{"compound": "CdAs", "system": "(010) film, about 8 Å thick, with Bi for the outermost As", "method": "DFT (PBEsol)", "mean nearest-neighbour (NN) spacing [Å]": 2.698, "vertical distance between the top and bottom atoms [Å]": 6.782, "first-neighbor distance from a substitutional site to the film's host atoms [Å]": 2.788}
{"compound": "VNbS4", "space_group": "No. 65", "system": "(100) slab, t_film = 8.2 Å", "method": "DFT (PBEsol)", "mean nearest-neighbour (NN) spacing [Å]": 2.304, "vertical distance between the film's topmost and bottommost nuclei [Å]": 7.828, "shortest interatomic distance d_min [Å]": 2.213}
{"compound": "fergusonite YNbO4", "space_group": "No. 15", "system": "(010) slab, t_film = 5.5 Å", "method": "DFT (PBE)", "mean nearest-neighbour (NN) spacing [Å]": 1.918, "vertical distance between the film's topmost and bottommost nuclei [Å]": 4.685, "shortest interatomic distance d_min [Å]": 1.848}
{"compound": "Al3P2As", "space_group": "No. 156", "system": "(11-20) slab, t_film = 5.9 Å", "method": "DFT (PBEsol)", "mean nearest-neighbour (NN) spacing [Å]": 2.360, "vertical distance between the film's topmost and bottommost nuclei [Å]": 4.517, "shortest interatomic distance d_min [Å]": 2.322}
{"compound": "CrMoCN", "space_group": "No. 156", "system": "(11-20) slab, t_film = 5.6 Å", "method": "DFT (PBE)", "remark": "doubtful", "mean nearest-neighbour (NN) spacing [Å]": 1.946, "vertical distance between the film's topmost and bottommost nuclei [Å]": 4.093, "shortest interatomic distance d_min [Å]": 1.852}
{"compound": "CsCl-type RuSi", "space_group": "No. 221", "system": "(110) slab, t_film = 4.2 Å", "method": "DFT (PBE)", "mean nearest-neighbour (NN) spacing [Å]": 2.473, "vertical distance between the film's topmost and bottommost nuclei [Å]": 2.021, "shortest interatomic distance d_min [Å]": 2.473}
{"compound": "CdMnTe2", "space_group": "No. 164", "system": "(11-20) slab, t_film = 4.1 Å", "method": "DFT-LDA", "mean nearest-neighbour (NN) spacing [Å]": 2.794, "vertical distance between the film's topmost and bottommost nuclei [Å]": 2.886, "shortest interatomic distance d_min [Å]": 2.764}
{"compound": "K2Te", "space_group": "Fm-3m", "system": "(111) surface, 4.8 Å film", "method": "r2SCAN meta-GGA", "mean nearest-neighbour (NN) spacing [Å]": 3.533, "vertical distance between the film's topmost and bottommost nuclei [Å]": 2.290, "shortest interatomic distance d_min [Å]": 3.533}
{"compound": "Cd3SeTe2", "space_group": "No. 119", "system": "(100) slab, t_film = 6.7 Å", "method": "DFT (PBEsol)", "mean nearest-neighbour (NN) spacing [Å]": 2.683, "vertical distance between the film's topmost and bottommost nuclei [Å]": 5.002, "shortest interatomic distance d_min [Å]": 2.596}
{"compound": "HfTaC2", "space_group": "R-3m", "system": "(11-20) surface, 4.8 Å film", "method": "DFT (PBEsol)", "mean nearest-neighbour (NN) spacing [Å]": 2.174, "vertical distance between the film's topmost and bottommost nuclei [Å]": 3.183, "shortest interatomic distance d_min [Å]": 2.139}
{"compound": "VW3Ge2Si6", "space_group": "C2/m", "system": "(100) surface, 11.8 Å film", "method": "DFT (PBEsol)", "mean nearest-neighbour (NN) spacing [Å]": 2.547, "vertical distance between the film's topmost and bottommost nuclei [Å]": 11.08, "shortest interatomic distance d_min [Å]": 2.417}
{"compound": "WGe2", "space_group": "I4/mmm", "system": "(001) surface, 16.4 Å film", "method": "DFT (PBEsol)", "mean nearest-neighbour (NN) spacing [Å]": 2.676, "vertical distance between the film's topmost and bottommost nuclei [Å]": 15.08, "shortest interatomic distance d_min [Å]": 2.654}
{"compound": "KLuF4", "space_group": "No. 166", "system": "(11-20) slab, t_film = 5.9 Å", "method": "DFT (PBEsol)", "mean nearest-neighbour (NN) spacing [Å]": 2.193, "vertical distance between the film's topmost and bottommost nuclei [Å]": 5.667, "shortest interatomic distance d_min [Å]": 2.055}
{"compound": "TiO2(B)", "space_group": "C2/m", "system": "(001) surface, 6.3 Å film", "method": "r2SCAN meta-GGA", "mean nearest-neighbour (NN) spacing [Å]": 1.859, "vertical distance between the film's topmost and bottommost nuclei [Å]": 4.625, "shortest interatomic distance d_min [Å]": 1.797}
{"compound": "GaAlN2", "space_group": "Cm", "system": "(010) surface, 7.9 Å film", "method": "DFT (PBEsol)", "mean nearest-neighbour (NN) spacing [Å]": 1.860, "vertical distance between the film's topmost and bottommost nuclei [Å]": 6.378, "shortest interatomic distance d_min [Å]": 1.788}
{"compound": "aurivilliusite (Hg2OI)", "system": "two-dimensional crystal, 2 monolayers", "method": "PBE+D3(BJ)", "remark": "doubtful: the cells may differ in a second way, such as a distortion that only some of them made, so their differences needn't come from the stated change", "mean nearest-neighbour (NN) spacing [Å]": 2.286, "vertical distance between the top and bottom atoms [Å]": 4.377, "average interlayer distance d [Å]": 3.152}
{"compound": "NaCl-type TlBr", "system": "(110) slab, t_film = 9.3 Å", "method": "DFT (PBEsol)", "mean nearest-neighbour (NN) spacing [Å]": 3.093, "vertical distance between the film's topmost and bottommost nuclei [Å]": 7.012, "shortest interatomic distance d_min [Å]": 3.081}
{"compound": "L12 Ni3Fe", "space_group": "Pm-3m", "system": "(111) surface, 8.1 Å film", "method": "DFT (PBEsol)", "mean nearest-neighbour (NN) spacing [Å]": 2.414, "vertical distance between the film's topmost and bottommost nuclei [Å]": 5.972, "shortest interatomic distance d_min [Å]": 2.391}
{"compound": "hexagonal WSi2", "space_group": "No. 180", "system": "(11-20) slab, t_film = 7.6 Å", "method": "DFT (PBEsol)", "mean nearest-neighbour (NN) spacing [Å]": 2.520, "vertical distance between the film's topmost and bottommost nuclei [Å]": 7.050, "shortest interatomic distance d_min [Å]": 2.457}
{"compound": "L12 Au3Ni", "system": "(111) slab, t_film = 11.5 Å", "method": "DFT (PBEsol)", "mean nearest-neighbour (NN) spacing [Å]": 2.752, "vertical distance between the film's topmost and bottommost nuclei [Å]": 9.264, "shortest interatomic distance d_min [Å]": 2.695}
{"compound": "NbO2", "space_group": "No. 12", "system": "(100) slab, t_film = 18.5 Å", "method": "DFT (PBE)", "mean nearest-neighbour (NN) spacing [Å]": 1.930, "vertical distance between the film's topmost and bottommost nuclei [Å]": 18.14, "shortest interatomic distance d_min [Å]": 1.790}
{"compound": "CoCuAl2", "system": "(110) film, about 10 Å thick, with Ni for the outermost Al", "method": "DFT (PBEsol)", "mean nearest-neighbour (NN) spacing [Å]": 2.397, "vertical distance between the top and bottom atoms [Å]": 7.926, "first-neighbor distance from a substitutional site to the film's host atoms [Å]": 2.363}
{"compound": "SnGeO4", "space_group": "P21/c", "system": "(001) surface, 4.9 Å film", "method": "DFT (PBEsol)", "mean nearest-neighbour (NN) spacing [Å]": 1.850, "vertical distance between the film's topmost and bottommost nuclei [Å]": 4.345, "shortest interatomic distance d_min [Å]": 1.775}
{"compound": "bcc Fe", "space_group": "Im-3m", "system": "(001) surface, 9.8 Å film", "method": "DFT (PBEsol)", "mean nearest-neighbour (NN) spacing [Å]": 2.402, "vertical distance between the film's topmost and bottommost nuclei [Å]": 8.347, "shortest interatomic distance d_min [Å]": 2.397}